Simulation summary

Calculations on BaYFeNiO5 [P4mm] with PBEsol+SOC (remark: doubtful) yield a density of states within about 0.2 eV of the Fermi level of 0.473 states/eV per atom, a largest spin moment on one atom of 3.378 μB and a largest orbital moment on one atom, in size of 0.082 μB.